Computed values

With DFT (PBEsol), we obtain for RuIr2VO8 in Cmm2 a calculated density of 8.911 g/cm^3, an average nearest-neighbor distance of 1.928 angstrom, a length of lattice vector a of 6.337 angstrom, a cell parameter along the b axis of 6.351 angstrom, a c lattice constant of 6.153 angstrom and an avg. NN distance at the V site (6 neighbors) of 1.912 angstrom.